Simulation summary

Formula	Symmetry	Case	Method	Remark	Result
hexagonal Mg2Rh	#189	Li at the Mg position (12-fold site), 1 of 18 replaced	PET-OMat-S (machine-learned potential)	-	substitution energy 0.3 eV
α-CeC2(110) slab	-	t_film = 15.7 Å	r2SCAN	doubtful: the average over energy may be far from the value at the Fermi level itself, and can even change the other way	density of states within about 0.2 eV of the Fermi level 1.686 states/eV per atom
rhombohedral Ta3Nb3Co7	#160	W at the Ta position (16-fold site), 1 of 12 replaced	r²SCAN-L	doubtful: it includes the strain energy of another functional's geometry	substitution energy 0.6 eV
cubic Sc6Al2O	#225	-	OFR2	-	density of states within about 0.4 eV of the Fermi level 0.971 states/eV per atom
trigonal SrHfB2C2	#164	P at the C position, 1 of 8 replaced	LDA	doubtful: it includes the strain energy of another functional's geometry	substitution energy 0.8 eV
hexagonal VGaO3(10-10) slab	#194	t_film = 8.2 Å	PBEsol	-	work function 4.4 eV
Mg4SeTe3	R3m	Br substituting for Se, 1 in 4	HSE06	-	calculated gap between filled and empty levels 0.000 eV
orthorhombic TiTaB3	#63	neutral Ta vacancy, periodic cell with 50 atoms	TM	-	density of states within about 0.4 eV of the Fermi level 0.216 states/eV per atom
BaCuPS4	I-4	(100) surface, 10.1 Å film	PBEsol	-	electron affinity 3.0 eV
triclinic PdAu7Ag4	#2	-	OFR2	-	density of states within about 0.4 eV of the Fermi level 0.279 states/eV per atom
CoPt2Ni	P4/mmm	(110) surface, 7.5 Å film	PBEsol	-	net moment 0.8 μB/atom
rhombohedral Rh4Co(10-11) slab	#166	t_film = 4.6 Å	r2SCAN	doubtful	work function 4.8 eV